Simulation summary

UPt₄Ag in F4̄3m, No. 216 by MS1 -> volume 16.9 Å³/atom
Pd₃Ni₃GeSi₅ in P4mm, No. 99, -3.6% uniaxial strain along [110], other dimensions held by PBEsol -> density of states within about 0.4 eV of the Fermi level 0.292 states/eV per atom, energy relative to the unstrained cell 17.53 meV/atom, uniaxial stress, positive in tension -12.58 GPa
CoIrAl in F4̄3m, No. 216, spins 120° spiral by LDA -> density of states within about 0.4 eV of the Fermi level 1.215 states/eV per atom, largest spin moment on one atom 1.425 μB, energy relative to the parallel start 140.9 meV per Co atom
Ag3P11 in Cm, at 1.5 GPa by PBEsol -> calculated smallest direct gap 1.096 eV
ScBiO₄ in Cmmm, No. 65, +1% biaxial strain in the (010) plane by SCAN -> median energy of the optical transitions 6.213 eV, energy relative to the unstrained cell 3.290 meV/atom, mean in-plane stress, positive in tension 4.503 GPa
BeAg₂F₄ in I4̄2m, No. 121 by HSE06 -> onset of strong absorption (10 per μm) 6.265 eV, reflectance at 589 nm 4.819 %, refractive index at 589 nm 1.563, extinction coefficient at 589 nm 0.000, refractive index at 193 nm 1.853, extinction coefficient at 193 nm 0.190
Mn₄P₂O₉ in Pnma, No. 62 by r2SCAN+rVV10 -> mean electron effective mass 0.50 m_e
YScAl₂N₄ in I4̄m2, No. 119 by HSE06 -> formation energy -1.44 eV/atom